SevenNet-l3i5 (machine-learned potential) run on Ca₂ZrTiO₆ (P4/mmm, tetragonal) (remark: without LO-TO splitting) finished: highest-frequency Γ mode without LO–TO splitting = 797 cm⁻¹
PBEsol run on Pt₂ZnAg (P4/mmm, tetragonal), -1% equibiaxial strain in (001) finished: ε_zz (z normal to the (001) plane) = 1.406 %
SevenNet-l3i5 (machine-learned potential) run on Hf₂Zr₂Si₃Ge (Pm, monoclinic) finished: atomic volume = 17.9 Å³ per atom
r2SCAN run on SiO2 (P6222) (remark: doubtful: it includes the strain energy of another functional's geometry) finished: energy difference ΔE with respect to the P1 phase = -43.36 meV/atom